DFT results

harmonic transition-state theory on rev-vdW-DF2 predicts that the reaction Ru(CH2CHCHCH2)(PhEt)* → Ru(cyclo[C(CH2CH2)CHCHCHCHCH])(CH2CHCHCH2)* + H* on Ru(10-15) precovered with 5.9 NH per nm² (1.69 nm² cell, PhEt: ethylbenzene) (remark: this method missed its lab check on clean surfaces' barriers; the barrier may be far too high, as the path may not begin at the reactant's lowest pose; the layer rearranges into a higher form than its reference, and a lower one may exist; the search may have missed a lower arrangement of the layer; may be too fast, as any rise to the separated fragments isn't counted) has a common logarithm of the reaction probability per surface collision from the gas phase at 300 °C, layer blocking not included of 0.0.

harmonic transition-state theory on r2SCAN+rVV10//rev-vdW-DF2 gives SiH$_{3}$N(CH$_{3}$)$_{2}$(ads) → SiH$_{2}$N(CH$_{3}$)$_{2}$(ads) + H(ads) on TiSi$_{2}$(111) (C54 phase, Si termination, Br precoverage 8.8 nm⁻²) (A = 1.36 nm²) (remark: the same calculation in rev-vdW-DF2 missed its lab check on clean surfaces' barriers; the layer has a lower arrangement that the search missed; the surface itself rearranges; the search may have missed a lower arrangement of the layer; may include a further rebuilding of the surface; the layer is metastable; may be too fast, as any rise to the separated fragments isn't counted) a common logarithm of the reaction probability per surface collision from the gas phase at 300 °C, layer blocking not included of -14.3.

harmonic transition-state theory on r2SCAN+rVV10//rev-vdW-DF2 predicts that the reaction MoCp2Cl2* → Mo(cyclo[CCHCHCHCH])CpCl2* + H* on Mo(110) precovered with 5.7 CH3 per nm² (1.75 nm² cell) (remark: the same calculation in rev-vdW-DF2 missed its lab check on clean surfaces' barriers; any barrier to entering the layer is left out; may be too fast, as any rise to the separated fragments isn't counted) has a common logarithm of the reaction probability per surface collision from the gas phase at 300 °C, layer blocking not included of 0.0.

harmonic transition-state theory on rev-vdW-DF2 predicts that the reaction Si3H8* → SiH3SiHSiH3* + H* on Si-terminated TaSi2(10-12) precovered with 15.7 F per nm² (1.53 nm² cell) (remark: this method missed its lab check on clean surfaces' barriers; the layer has a lower arrangement that the search missed; the surface itself rearranges; counts from the reactant's rearranged layer; the top may be too high, as its layer is in a higher form than the reactant's; the search may have missed a lower arrangement of the layer; may include a further rebuilding of the surface) has a common logarithm of the reaction probability per surface collision from the gas phase at 300 °C, layer blocking not included of -12.9.

harmonic transition-state theory on RPBE//rev-vdW-DF2 predicts that the reaction Rh(MeCp)(chd)* → Rh(cyclo[CH2CHCHCHCHCH])(MeCp)* + H* on Rh(111) precovered with 1.3 (MeCp) per nm² (1.57 nm² cell, chd: 1,3-cyclohexadiene) (remark: any barrier to entering the layer is left out; may be too fast, as any rise to the separated fragments isn't counted) has a common logarithm of the reaction probability per surface collision from the gas phase at 300 °C, layer blocking not included of -17.2.

harmonic transition-state theory on optB88-vdW//rev-vdW-DF2 predicts that the reaction NiCp2* → Ni(cyclo[CCHCHCHCH])(Cp)* + H* on Ni/Si-terminated NiSi(111) precovered with 2.6 N(CH3)2 per nm² (A = 1.54 nm²) (remark: the same calculation in rev-vdW-DF2 missed its lab check on clean surfaces' barriers; any barrier to entering the layer is left out; may be too fast, as any rise to the separated fragments isn't counted) has a common logarithm of the reaction probability per surface collision from the gas phase at 300 °C, layer blocking not included of -0.1.

harmonic transition-state theory on RPBE//rev-vdW-DF2 gives the reaction SiH3CH3* → SiH2CH3* + H* on Si-terminated NbSi2(10-12) precovered with 5.2 I per nm² (1.53 nm² cell) (remark: the surface itself rearranges; the layer rearranges into a higher form than its reference, and a lower one may exist; any barrier to entering the layer is left out) a common logarithm of the reaction probability per surface collision from the gas phase at 300 °C, layer blocking not included of -8.0.

harmonic transition-state theory on rev-vdW-DF2 predicts that the reaction (CH3)2NNH2* → N(CH3)2* + NH2* on Ir(111) precovered with 7.8 NH per nm² (1.03 nm² cell) (remark: this method missed its lab check on clean surfaces' barriers; the layer has a lower arrangement that the search missed; any barrier to entering the layer is left out; may be too fast, as any rise to the separated fragments isn't counted) has a common logarithm of the reaction probability per surface collision from the gas phase at 300 °C, layer blocking not included of -5.4.